{"compound": "NiBi₂F₈", "system": "2D sheet", "method": "DFT (PBEsol)", "ionization energy [eV]": 6.96}
{"compound": "Ba2CaUO6", "space_group": "P21/c", "system": "(010) surface, 12.2 Å film", "method": "HSE06 hybrid DFT", "ionization energy [eV]": 5.58}